Calculated properties

Within PET-OMat-S (machine-learned potential), a 2D sheet of ordered InTe0.5S0.5 (remark: doubtful: the cell and its end members may not have kept one structure) is found to have an enthalpy of mixing from the two-dimensional end members InTe and InS of the same structure type of 11.45 meV per atom.